Computed values

BaSr2CaPd (P4/mmm) by DFT (r2SCAN) → unscreened plasma energy of the conduction electrons 2.83 eV, smallest principal Drude plasma energy ħω_p 2.71 eV, lowest plasmon energy 5.03 eV, localised surface plasmon Q factor (−ε_1/ε_2) for 633 nm light 0.53, solar energy absorption of an opaque layer 43 %, T_vis of a 10 nm film 48 %
YbOs2Si2 (I4/mmm) by DFT (r2SCAN) → unscreened plasma energy of the conduction electrons 3.23 eV, smallest principal Drude plasma energy ħω_p 2.41 eV, lowest plasmon energy 20.90 eV, solar energy absorption of an opaque layer 48 %, T_vis of a 10 nm film 43 %, spectral width of the indefinite-permittivity range 0.00 eV
rhombohedral Sc3ZrAu4 (R-3m, #166) by DFT (r2SCAN) → unscreened plasma energy of the conduction electrons 4.39 eV, smallest principal Drude plasma energy ħω_p 4.29 eV, lowest plasmon energy 12.07 eV, localised surface plasmon Q factor (−ε_1/ε_2) for 633 nm light 0.52, solar energy absorption of an opaque layer 42 %, T_vis of a 10 nm film 56 %
orthorhombic ScMg5Cu6 (Cmmm, #65) by DFT (r2SCAN) → unscreened plasma energy of the conduction electrons 5.38 eV, smallest principal Drude plasma energy ħω_p 4.69 eV, lowest plasmon energy 12.61 eV, localised surface plasmon Q factor (−ε_1/ε_2) for 633 nm light 1.2, solar energy absorption of an opaque layer 23 %, T_vis of a 10 nm film 28 %
orthorhombic Pt7Ag3 (Amm2, #38) by DFT (r2SCAN) → unscreened plasma energy of the conduction electrons 3.96 eV, smallest principal Drude plasma energy ħω_p 2.96 eV, localised surface plasmon Q factor (−ε_1/ε_2) for 633 nm light 0.75, solar energy absorption of an opaque layer 26 %, T_vis of a 10 nm film 20 %, spectral width of the indefinite-permittivity range 0.00 eV
hexagonal Dy5Ge3C (P63/mcm, #193) by DFT (r2SCAN) → unscreened plasma energy of the conduction electrons 1.91 eV, smallest principal Drude plasma energy ħω_p 1.11 eV, lowest plasmon energy 15.40 eV, solar energy absorption of an opaque layer 53 %, T_vis of a 10 nm film 29 %, spectral width of the indefinite-permittivity range 0.00 eV
monoclinic Sr2ZnGa (P21/m, #11) by DFT (r2SCAN) → unscreened plasma energy of the conduction electrons 2.90 eV, smallest principal Drude plasma energy ħω_p 2.13 eV, lowest plasmon energy 10.19 eV, localised surface plasmon Q factor (−ε_1/ε_2) for 633 nm light 0.39, solar energy absorption of an opaque layer 43 %, T_vis of a 10 nm film 43 %
Y2NbPd9 (P4/mmm) by DFT (r2SCAN) → unscreened plasma energy of the conduction electrons 3.20 eV, smallest principal Drude plasma energy ħω_p 3.13 eV, lowest plasmon energy 9.53 eV, solar energy absorption of an opaque layer 45 %, T_vis of a 10 nm film 17 %, spectral width of the indefinite-permittivity range 0.00 eV